Calculated properties

1. orthorhombic Hf2 N1 Ti1(100) surface (#71), d_slab = 11.3 Å: PET-MAD-S 1.6 (machine-learned potential) surface formation energy 2.48 J m⁻²